DFT results

mBEEF gives a (110)-oriented film of MgScAu$_{2}$ (film thickness ~9 Å) a mean density of states in a window of roughly ±0.2 eV centred on E$_{F}$ of 0.521 states/eV per atom.
hybrid DFT (HSE06) gives Pb$_{4}$GeTe$_{5}$ (1 1 0) (I4, No. 79) (7.1 Å thick film) a calculated E$_{g}$^dir of 1.721 eV.
DFT (r2SCAN) gives Mn incorporated on the Cu sublattice (MnCu) in Ru$_{3}$CuAl$_{6}$ (C2, No. 5) (substitution level 1/4) a mean density of states in a window of roughly ±0.4 eV centred on E$_{F}$ of 0.325 states/eV per atom.
DFT (r2SCAN) gives a neutral Hf vacancy in HfZr3N (Pm-3m) (40-atom cell) a mean outward NN displacement Δr around the defect of 0.034 Å and a largest displacement of a host atom of 0.040 Å.
DFT (PBEsol) predicts that Ta$_{5}$Re$_{6}$Si (Cmmm, No. 65) has a mean density of states in a window of roughly ±0.4 eV centred on E$_{F}$ of 0.431 states/eV per atom.
HSEsol predicts that a 2D form of CaCdI$_{4}$ (C2/m, No. 12) (2-layer-thick film) has a calculated electronic band gap of 3.40 eV.
MACE-MPA-0 (machine-learned potential) predicts that BaRhPd$_{2}$Ga$_{4}$ (R$\bar{3}$m, No. 166) has a K$_{0}$ of 64 GPa.
rVV10 gives HfSn3S4Se4 (Cm) a min. optical phonon freq. at Γ (imag. as negative) of 50.69 cm-1.
DFT-LDA gives FeSi (1 1 0) (Pm$\bar{3}$m, No. 221) (17.4 Å thick film) a vacuum work function of 5.21 eV.
r²SCAN+rVV10 gives Ni$_{3}$GaC (R$\bar{3}$m, No. 166) a mean density of states in a window of roughly ±0.4 eV centred on E$_{F}$ of 0.477 states/eV per atom.
DFT (r2SCAN) predicts that Cd substituting for In in MgTiPdIn (P4mm) (1 in 8) has a substitution energy of 0.18 eV.
BEEF-vdW predicts that HfTiInN (11$\bar{2}$0) (P$\bar{3}$m1, No. 164) (7.9 Å thick film) (remark: doubtful) has a mean density of states in a window of roughly ±0.2 eV centred on E$_{F}$ of 0.625 states/eV per atom.
DFT (PBEsol) predicts that the neutral O interstitial (O$_{i}$) in Ti$_{10}$CuSb$_{5}$ (C2, No. 5) (pure-element reservoirs, 32-atom supercell) has a defect formation energy of -4.19 eV.
rVV10 predicts that a neutral Nb vacancy (Vac(Nb)) (site 2 of 2) in Nb₂WVS₈ (Pmm2) (24 atoms per supercell) has a largest on-site spin moment of 0.198 μB.
MS0 gives BaNiCu$_{2}$ (R3m, No. 160) (remark: doubtful: it includes the strain energy of another functional's geometry) an E$_{form}$ of 0.00 eV/atom.
N12 gives a neutral Fe vacancy in FeCoPtNi5 (P4/mmm) (32-atom cell, from the pure elements) (remark: doubtful: it includes the strain energy of another functional's geometry) a defect formation energy of 2.03 eV.
DFT-LDA predicts that AuCuSi (1 1 0) (F$\bar{4}$3m, No. 216) (4.0 Å thick film) (remark: doubtful: it includes the strain energy of another functional's geometry) has a γ$_{surf}$ of 1.09 J m-2.
hybrid DFT (HSE06) predicts that a (100) film of Sr2Pd2Bi3 (about 11 Å thick (on the ordered crystal's own axes), with P for the outermost Bi) (remark: doubtful) has a mean density of states in a window of roughly ±0.2 eV centred on E$_{F}$ of 0.192 states/eV per atom.
PET-MAD-S 1.6 (machine-learned potential) gives neutral antisite Se on the Te sublattice (SeTe) (site 1 of 2) in Fr$_{3}$TeSe (P3, No. 143) (pure-element reservoirs, 30-atom supercell) (remark: doubtful: it relaxed to a cell whose proportions differ from the given one's by over 8%) a defect formation energy of 0.04 eV.
DFT (r2SCAN) predicts that Al incorporated on the Zn sublattice (AlZn) in CdZn$_{2}$O$_{3}$ (I$\bar{4}$m2, No. 119) (substitution level 1/10) has a unit-cell parameter a of 3.297 Å, a c-axis lattice parameter of 14.41 Å, a mean distance between the dopant and its 4 nearest neighbours of 1.790 Å and a volumetric strain based on volume per atom of -0.585 %.
r²SCAN+D3(BJ) predicts that a sheet of Sn2PtS4Se2 (Cm) (2 layers) has an orientationally averaged effective hole mass (harmonic average) of 0.424 m₀.
DFT (r2SCAN) predicts that Sc$_{2}$BiS (R$\bar{3}$m, No. 166) has a unit-cell parameter a of 3.903 Å and a c-axis lattice parameter of 19.97 Å.
DFT (PBEsol) predicts that Sr$_{2}$PbGe$_{2}$ (1 0 0) (Cmmm, No. 65) (6.0 Å thick film) has a mean density of states in a window of roughly ±0.2 eV centred on E$_{F}$ of 0.884 states/eV per atom.
DFT-LDA predicts that a neutral Ta vacancy (VTa) in Rb$_{2}$TaSCl$_{5}$ (I4mm, No. 107) (36 atoms per supercell) has a calculated E$_{gap}$ (HOMO-LUMO) of 0.540 eV.